Computed values

r2SCAN+rVV10 predicts that AuInO₂ (space group R3̄m) has a net spin moment of 0.0 μ_B/atom.

Boltzmann equation in the hybrid HSE06 gives LaZnPO (space group R3̄m) (temperature: 300) an orientation-averaged phonon thermal conductivity at 300 K calculated with the HSE06 hybrid functional of 8.5 W/(m K), a lattice thermal conductivity along the least conductive direction at 300 K (BTE, HSE06) of 5.85 W/(m K), a κ_L,max/κ_L,min at 300 K (HSE06, BTE) of 1.67, an avg. phonon linewidth/frequency (300 K, BTE, HSE06) of 2.27 % and an off-diagonal fraction κ_OD/κ_L at 300 K from phonon Boltzmann transport at the HSE06 level of 1.97 %.

DFT-r2SCAN predicts that the (101̄3) face of Zn₃BeAl₈O₁₆ (space group P6₃mc) has a specific surface energy of 1.8 J/m².

DFT-r2SCAN gives SnSb₄As₃ (space group Pm) a ρ_calc of 6.16 g cm⁻³, an energy above the lowest-energy combination of other phases of 18 meV atom⁻¹, a cohesive energy per atom of 2.76 eV atom⁻¹ and a DOS(E_F) of 0.21 per eV per atom.

DFT-HSE06 gives Li3Zr3TiNi4In3Pb (space group R3m) a formation enthalpy of -0.4 eV atom⁻¹.

r2SCAN+rVV10 predicts that Fe2RuS6 (space group P-3) has a net spin moment of 0.0 μ_B/atom.

DFT-r2SCAN gives Nd₂Zn₆Ge₃ (space group P6̄2m) a ρ_calc of 7.31 g cm⁻³, an energy above the lowest-energy combination of other phases of -17 meV atom⁻¹ and a DOS(E_F) of 0.12 per eV per atom.

DFT-r2SCAN predicts that the (116) face of V₂ReH (space group I4̄m2) has a specific surface energy of 2.8 J/m².